Computed values

MnCr2O6 (P-1); r²SCAN+U; V/N: 9.9 Å3/atom
tetragonal F4 Ni1 Rb1 (I4/mcm); r2SCAN; crystal density: 4.34 g/cc; energy above the convex hull of competing phases: 43 meV per atom; cohesive energy (E_coh): 3.88 eV atom⁻¹; density of states at the Fermi level: 0.12 per eV per atom
cubic Cu3 S2 (F-43m); r2SCAN; magnetic moment: 0.00 μB per atom
Cs2PbSnI6 (Fm-3m); r²SCAN+rVV10; crystal density: 4.68 g/cc; energy above the convex hull of competing phases: 44 meV per atom; cohesive energy (E_coh): 2.77 eV atom⁻¹